Simulation summary

DFT (LDA) predicts that a nanosheet of monoclinic Sb3AsS6 in P2_1/m (1-layer) has an ionization energy of 5.5 eV.